First-principles data

| Formula | System | Method | Remark | Al 2p3/2 relative binding energy (substrate line set to zero) [eV] |
|---|---|---|---|---|
| hydroxylated α-Al$_{2}$O$_{3}$(0001) surface with 15.3 bridging OH groups per nm² | Al atom (in CH3AlClO3; bonded to C and Cl, and to 3 O of the surface) of the adsorbed product of the step O-AlMeCl* + O3 → O-AlCl(CH2-OOOH)* (earlier: AlMe2Cl monomer binds at O-H and loses Me as CH4), surface concentration Γ = 0.73 nm⁻² | PBEsol ΔSCF on r²SCAN+rVV10 geometries | its lab check passed, but had no case like this; the product may have lower forms | 0.54 |